Calculated properties

| compound | system | theory | remark | adsorption energy of the reactant before it reacts (negative values mean binding) [eV] | energy change on going from the separated reactants to the separated products [eV] | energy of the separated products relative to the separated reactants, at the best site found [eV] | E_rxn with the gaseous product still adsorbed, relative to the separated reactants [eV] | desorption energy of the gaseous product [eV] |
|---|---|---|---|---|---|---|---|---|
| low-cristobalite SiO2(101) with 4.9 single silanol groups per square nanometre | reaction O-SiMe3* + Ti(OiPr)4 → O-Ti(OiPr)3* + SiMe3(OiPr) (inhibitor's displacement; following O-H* + SiMe3(NMe2) → O-SiMe3* + HNMe2; the grafted Si is bonded to one O of the surface), 1.63 nm² surface cell | ωB97M-V//r2SCAN+rVV10 | not checked against measurements | -1.49 | -0.54 | -0.74 | -0.95 | 0.41 |